crystal; case; functional; remark; electronic energy ΔE of the product complex referenced to the free reactants [kJ mol⁻¹]
rupture of the Si–N bond of SiH(OH)2-NHSiH3 (a molecular model of silicon nitride) by the HF2⁻ anion together with the NH4⁺ cation in water; explicit solvation by 3 extra waters, 1 molar etchant in preassociated form, associative channel; ωB97M-V/SMD//B3LYP-D4; this method missed its lab check; -83.1
the aqueous cleavage of the Sn-O bond of Sn(OH)3-OZn(OH)(H2O)2 (a cluster model of an oxide of In, Ga, Zn or Sn, such as IGZO or ITO) by H3PO4; 3 further explicit waters, etchant at 1 mol/L, a path on which the metal first binds the new group; ωB97M-V/SMD//B3LYP-D4; "this method missed its lab check; includes the metal's uptake of water; the metal may hold too few waters; forms with a further bridge, which can be much lower, were left out"; -228.0
HF2⁻-mediated Hf–O bond scission in the HfO2 model cluster Hf(OH)3-OHf(OH)3 in water; 6 extra explicit H2O, [etchant] = 1 M, incoming ligand coordinates to the metal first; ωB97M-V/SMD//B3LYP-D4; "this method missed its lab check; includes the metal's uptake of water; the metal may hold too few waters; forms with a further bridge, which can be much lower, were left out"; -244.1
oxidation of the Ge–Si bond in SiGe (modeled as a GeH3-SiH3 cluster) by H2O2 together with F⁻ in aqueous solution; 3 additional explicit water molecules, 1 M preassociated etchant, stepwise oxidation; ωB97M-V/SMD//B3LYP-D4; this method missed its lab check; -450.2
hydrolytic cleavage of the silicon–oxygen bond of the SiO2 model compound SiF3-OSi(OH)F2 by H2O in an aqueous medium; +3 explicit H2O, pure H2O, associative; ωB97M-V/SMD//B3LYP-D4; this method missed its lab check; -48.5
cleavage of the Si-N bond in Si(NH2)(OH)2-NH2 (Si3N4 cluster model) by aqueous F⁻ in the presence of NH4⁺; explicit solvation by 3 extra waters, 1 molar etchant in preassociated form, associative channel; ωB97M-V/SMD//B3LYP-D4; this method missed its lab check; -120.4
aqueous reaction Y(OH)2(H2O)-OSi(OH)3 + H3PO4 (Y–O cleavage, Y silicate cluster model); 3 extra explicit H2O, [etchant] = 1 M, incoming ligand coordinates to the metal first; ωB97M-V/SMD//B3LYP-D4; "this method missed its lab check; includes the metal's uptake of water; the metal may hold too few waters; forms with a further bridge, which can be much lower, were left out"; -207.9
reaction Si(OH)3-SiH(SiH3)2 + OH⁻ (Si-Si cleavage, aqueous, Si cluster model); microsolvated by 3 extra waters, 1 mol/L etchant, associative route; ωB97M-V/SMD//B3LYP-D4; this method missed its lab check; -181.1